formula; space group; functional; result
RbNiNpS3; P21/m; r²SCAN+rVV10; "mean Bader charge (Rb) 0.82 e; mean Bader charge (Ni) 0.53 e; mean Bader charge (Np) 1.95 e; mean Bader charge (S) -1.10 e"
ZrPdSi3; P2/m, No. 10; r2SCAN; "quadrupole coupling size (Pd) 52.6 MHz; highest NQR line (Pd) 14.2 MHz"
La4SiBr6; Pbam; r²SCAN+rVV10; "electrons per atom (filled shells, La 5d) 1.9; band centre from the Fermi level (filled shells, La 5d) -3.10 eV; electrons per atom (filled shells, La 4f) 0.2; band centre from the Fermi level (filled shells, La 4f) -2.84 eV; electrons per atom (filled shells, Si 3p) 3.0; band centre from the Fermi level (filled shells, Si 3p) -1.66 eV"
EuCd2As2; P-3m1, No. 164; r²SCAN+rVV10; "reflectance (450 nm) 44 %; reflectance (550 nm) 37 %; reflectance (633 nm) 34 %; reflectance (650 nm) 34 %"
Sc2ZrAgO; P4/mmm, No. 123; r2SCAN; "electrons per atom (filled shells, Sc 3d) 1.8; band centre from the Fermi level (filled shells, Sc 3d) -1.78 eV; electrons per atom (filled shells, Zr 4d) 3.1; band centre from the Fermi level (filled shells, Zr 4d) -1.76 eV; electrons per atom (filled shells, Ag 4d) 9.7; band centre from the Fermi level (filled shells, Ag 4d) -4.97 eV"
Sn2SeCl2; R-3m, No. 166; r²SCAN + spin-orbit coupling; r2SCAN gap with the coupling 1.15 eV
Bi3ScO6; R-3, No. 148; HSE06; "computed least direct gap 3.62 eV; computed band gap with spin-orbit coupling 3.22 eV; computed least direct gap with spin-orbit coupling 3.33 eV"
K2PuBr6; C2/m, No. 12; r²SCAN+rVV10; formation energy -1.80 eV per atom
Ni12AgSb3; P4/mmm, No. 123; r2SCAN; "electrons per atom (filled shells, Ni 3d) 8.9; band centre from the Fermi level (filled shells, Ni 3d) -1.91 eV; electrons per atom (filled shells, Ag 4d) 9.8; band centre from the Fermi level (filled shells, Ag 4d) -5.24 eV; electrons per atom (filled shells, Sb 5s) 1.6; band centre from the Fermi level (filled shells, Sb 5s) -11.01 eV"
Pd8As; I4/mmm, No. 139; r2SCAN; computed band gap 0.00 eV
YSc2Rh9; R-3m; r2SCAN; computed band gap 0.00 eV
C6H10Cl2Cu2N2O2; C2/c, No. 15; r²SCAN+rVV10; computed band gap 3.05 eV
TlRhBr6; C2/m, No. 12; r²SCAN+rVV10; "hole mass (at 15° from [10−1]) 1.2 m_e; hole mass (along b) 1.8 m_e; hole mass (at 5° from [101]) 8.6 m_e"
SrMg2ZnGa; I4mm, No. 107; r2SCAN; "interband ε2 (0.5 eV) 33; interband ε2 (0.75 eV) 19; interband ε2 (1 eV) 19; interband ε2 (1.25 eV) 18; interband ε2 (1.5 eV) 19; interband ε2 (2 eV) 16"
V4CNS2; P-3m1, No. 164; r2SCAN; largest spin moment within a sphere 1.39 μB
Y3Ni4Ge4; Immm; r2SCAN; "nearest neighbours (Ni–Ge) 2.47 Å; nearest neighbours (Y–Ge) 2.89 Å"
NbWMo2; F-43m; r2SCAN; "mean Bader charge (Nb) 0.70 e; mean Bader charge (W) -0.53 e; mean Bader charge (Mo) -0.09 e"
CaAu3Ga2; P63/mmc, No. 194; r2SCAN; "colour CIELAB (L*) 86; colour CIELAB (a*) -1; colour CIELAB (b*) 2; colour CIELAB (C*) 2"
TlCe(SO4)2; R-3m; r²SCAN+U; formation energy -2.16 eV per atom
Hf4FeCoP2; Pm, No. 6; r2SCAN; computed band gap with spin-orbit coupling 0.00 eV
NbMoSi; Pnma, No. 62; r2SCAN; "unscreened plasma energy of free electrons 3.83 eV; least unscreened plasma energy over polarisations 3.32 eV; lowest plasmon 21.39 eV; sunlight absorbed by an opaque piece 41 %; daylight through a 10 nm film 19 %; width of hyperbolic range 0.00 eV"
VCr2Mn3; P4/mmm, No. 123; r2SCAN; "log moment slope with log volume 0.96; hydrostatic bulk modulus 92.3 GPa"
CaNi; P63/mmc, No. 194; r²SCAN+rVV10; "states at the Fermi level per eV per atom of its element (Ca 3d) 0.38; states at the Fermi level per eV per atom of its element (Ni 3d) 0.60"
Ca2NiIr3Ga4; P-4m2, No. 115; r2SCAN; "interband ε2 (3 eV) 11; interband ε2 (5 eV) 4.7"